Calculated properties

- Cs5NiO2(O2)2 (P-1): Boltzmann equation in r²SCAN+U mean phonon Γ/ω at room temperature (r2SCAN+U BTE) 10.04 %
- Mg4FeRh5 (P4/mmm): phonons alone in PBEsol, with the spins held in order, at 300 K electron mean free path due to electron-phonon scattering at room temperature 17.2 nm, intrinsic (phonon-limited) resistivity ρ at room temperature 6.91 uOhm cm
- KSiH3 (P21/m): r2SCAN meta-GGA E_form -0.19 eV/atom
- ZnAlON (R3m), temperature: 300, grain: 20: HSE06 hybrid DFT κL,c (300 K, BTE, HSE06) 42.88 W/(m·K)
- Ba4Ir6O19 (I23): r2SCAN meta-GGA lowest intraband plasma frequency over all polarization directions 0.91 eV, ħω_p (largest principal component) 0.91 eV, unscreened plasma frequency along a 0.91 eV, b-axis plasma frequency 0.91 eV, Drude plasma frequency for E ∥ c 0.91 eV, root mean square Fermi velocity 1.23 10⁵ m/s
- CaOs4B4 (P42/n): r2SCAN meta-GGA volume 12.6 Å³/atom
- VO (Pmmn): r²SCAN+U mean linear CTE at room temperature (r2SCAN+U, full QHA) 8.6 ppm/K, r²SCAN+U fraction of the positive part of CTE(300 K) compensated by modes with γi < 0 0.00 %
- CaCuP (P63/mmc): r²SCAN+rVV10 total magnetic moment per atom 0.00 μB per atom
- K2H (P-3m1), (01-13) slab: r2SCAN meta-GGA surface formation energy 0.19 J/m²
- Rb6PtGe2O2S6 (P21/c): rev-vdW-DF2 E_form -1.20 eV/atom
- Ca2WO5 (P21): r²SCAN+U E_form -2.93 eV/atom
- Na3AlAs2 (Ibam): r2SCAN meta-GGA G-modulus 15 GPa, E-modulus 38 GPa
- ScFe (Pm-3m), u: 6.2, double counting: fixed, bands: r2scan, kelvin: 600: r²SCAN+DMFT at 600 K with U = 6.2 eV and a fixed double counting resistivity change with the assumed scattering rate scaled by 0.1 68 %
- Cd2SnGeP4 (I-4): HSE06 hybrid DFT calculated band-gap energy 1.40 eV
- Y2GeO5 (C2/m), temperature: 300, mass of: Ge, mass: 195.0: Boltzmann equation in PET-MAD, on a structure that the potential relaxed and DFT didn't, with Ge's mass set to 195 average κL at room temperature (MLIP, BTE, one element's mass modified) 10.67 W/(m·K), lattice thermal conductivity along the most conductive direction at room temperature from the Boltzmann transport equation (machine-learned potential, atomic mass of one element changed) 13.72 W/(m·K), lowest directional κL at room temperature from the phonon Boltzmann transport equation using a machine-learning interatomic potential, with one element's mass modified 7.00 W/(m·K), lattice thermal conductivity anisotropy ratio κ_max/κ_min at room temperature (BTE, machine-learned potential, one element's mass changed) 1.96, mean lattice thermal conductivity κl at room temperature from Boltzmann transport using an ML potential, with all elements monoisotopic and one assigned a different mass 10.94 W/(m·K), average phonon linewidth-to-frequency ratio at room temperature from the Boltzmann transport equation using a machine-learned potential with the mass of one element altered 1.72 %
- In6MoO12 (R-3): r2SCAN meta-GGA ρ 6.98 g/cm³, decomposition energy (negative if stable) 78 meV/atom, E_coh per atom 4.68 eV/atom
- GeAs2Se4 (R-3m): r²SCAN+rVV10 compression modulus 44 GPa
- BaSn7S8 (Cm), temperature: 300: r²SCAN+rVV10 r2SCAN-BTE phonon thermal conductivity at room temperature, maximised over all directions 1.55 W/(m·K), directionally averaged lattice thermal conductivity κl at room temperature for a monoisotopic composition (Peierls–Boltzmann equation, r2SCAN) 1.15 W/(m·K), r2SCAN BTE 4ph share of heat-carrying phonon scattering at room temperature 13.5 %, phonon mean-free-path at a normalised accumulated thermal conductivity of 0.5 at room temperature (Peierls–Boltzmann equation, r²SCAN) 29.4 nm, r2SCAN phonon thermal conductivity in the a direction at room temperature from Boltzmann transport theory 1.08 W/(m·K), lattice thermal conductivity along the b axis at room temperature (BTE, r2SCAN) 1.55 W/(m·K)
- KSnSb (R-3m), temperature: 300, bands: hse06, carriers: electrons, doping: 19: perturbation theory (r²SCAN) AMSET input high-frequency relative permittivity 9.8
- MnFeCoNiB4 (Pm): r2SCAN meta-GGA volume 8.0 Å³/atom
- Th3RuAsO5 (P4/nmm), (104) slab: r2SCAN meta-GGA surface formation energy 1.05 J/m²
- Nb6IrSi (P-4m2), (114) slab: r2SCAN meta-GGA surface formation energy 2.48 J/m²
- NaTiOF3 (Ama2): r²SCANh total magnetic moment per atom 0.00 μB per atom
- K2ZnI4 (P21): G0W0 with spin-orbit coupling calculated band-gap energy 5.25 eV